Simulation summary

## NaLiS2 in P-6m2
LDA results
remark: doubtful: this method may have relaxed the cell to another structure than the given one
lowest optical phonon at the zone centre (negative if imaginary): -89.96 cm⁻¹